Calculated properties

When Ca3Pd4Ga4 (space group No. 217) is calculated with r²SCAN, the average volume of calcium atoms by Bader partitioning is 15.3 Å³, the average volume of palladium atoms by Bader partitioning is 24.1 Å³ and the average volume of gallium atoms by Bader partitioning is 21.4 Å³. When TiVMoRh (space group F-43m) is calculated with r²SCAN, the average volume of titanium atoms by Bader partitioning is 9.3 Å³, the average volume of vanadium atoms by Bader partitioning is 10.4 Å³, the average volume of molybdenum atoms by Bader partitioning is 18.0 Å³ and the average volume of rhodium atoms by Bader partitioning is 19.7 Å³. We ran r²SCAN+rVV10 on C9H20O4S2 (space group No. 2) and found that its average volume of carbon atoms by Bader partitioning is 9.1 Å³, its average volume of hydrogen atoms by Bader partitioning is 6.2 Å³, its average volume of oxygen atoms by Bader partitioning is 17.1 Å³ and its average volume of sulfur atoms by Bader partitioning is 6.7 Å³. When MgTe6O13 (space group R-3) is calculated with r²SCAN, the average volume of magnesium atoms by Bader partitioning is 4.9 Å³, the average volume of tellurium atoms by Bader partitioning is 16.6 Å³ and the average volume of oxygen atoms by Bader partitioning is 14.1 Å³. We ran r²SCAN on Pd5SnSe (space group No. 123) and found that its average volume of palladium atoms by Bader partitioning is 16.8 Å³, its average volume of tin atoms by Bader partitioning is 15.7 Å³ and its average volume of selenium atoms by Bader partitioning is 17.0 Å³. We ran r²SCAN+rVV10 on CaMo2O5(SeO3)2 (space group No. 2) and found that its average volume of calcium atoms by Bader partitioning is 11.9 Å³, its average volume of molybdenum atoms by Bader partitioning is 9.2 Å³, its average volume of selenium atoms by Bader partitioning is 14.9 Å³ and its average volume of oxygen atoms by Bader partitioning is 14.5 Å³. When MgGeIrO6 (space group No. 163) is calculated with r²SCAN, the average volume of magnesium atoms by Bader partitioning is 5.0 Å³, the average volume of germanium atoms by Bader partitioning is 6.0 Å³, the average volume of iridium atoms by Bader partitioning is 10.6 Å³ and the average volume of oxygen atoms by Bader partitioning is 12.3 Å³. We ran r²SCAN on Er5Ni2Te2 (space group No. 63) and found that its average volume of erbium atoms by Bader partitioning is 19.3 Å³, its average volume of nickel atoms by Bader partitioning is 22.1 Å³ and its average volume of tellurium atoms by Bader partitioning is 38.0 Å³. When Ti4Sb (space group No. 74) is calculated with r²SCAN, the average volume of titanium atoms by Bader partitioning is 14.7 Å³ and the average volume of antimony atoms by Bader partitioning is 28.7 Å³. We ran r²SCAN on V2CrCo (space group P4/mmm) and found that its average volume of vanadium atoms by Bader partitioning is 10.5 Å³, its average volume of chromium atoms by Bader partitioning is 13.1 Å³ and its average volume of cobalt atoms by Bader partitioning is 14.4 Å³. When Ta4MoIr5 (space group P4/mmm) is calculated with r²SCAN, the average volume of tantalum atoms by Bader partitioning is 12.8 Å³, the average volume of molybdenum atoms by Bader partitioning is 12.8 Å³ and the average volume of iridium atoms by Bader partitioning is 18.4 Å³. We ran r²SCAN+rVV10 on C10H7ClN4 (space group No. 2) and found that its average volume of carbon atoms by Bader partitioning is 9.4 Å³, its average volume of hydrogen atoms by Bader partitioning is 6.8 Å³, its average volume of nitrogen atoms by Bader partitioning is 14.4 Å³ and its average volume of chlorine atoms by Bader partitioning is 31.0 Å³. We ran r²SCAN+rVV10 on Tl3Bi2AsTe6 (space group No. 12) and found that its average volume of thallium atoms by Bader partitioning is 31.3 Å³, its average volume of bismuth atoms by Bader partitioning is 27.0 Å³, its average volume of arsenic atoms by Bader partitioning is 20.9 Å³ and its average volume of tellurium atoms by Bader partitioning is 38.2 Å³. We ran r²SCAN on ordered Rb1.5Na0.5AgH3 (space group No. 164) and found that its average volume of rubidium atoms by Bader partitioning is 30.9 Å³, its average volume of sodium atoms by Bader partitioning is 10.8 Å³, its average volume of silver atoms by Bader partitioning is 33.6 Å³ and its average volume of hydrogen atoms by Bader partitioning is 14.0 Å³. We ran r²SCAN+rVV10 on Zn4(P2S6)3 (space group No. 12) and found that its average volume of zinc atoms by Bader partitioning is 13.0 Å³, its average volume of phosphorus atoms by Bader partitioning is 10.5 Å³ and its average volume of sulfur atoms by Bader partitioning is 28.4 Å³. We ran r²SCAN on PtSnS (space group No. 198) and found that its average volume of platinum atoms by Bader partitioning is 20.9 Å³, its average volume of tin atoms by Bader partitioning is 18.1 Å³ and its average volume of sulfur atoms by Bader partitioning is 19.5 Å³.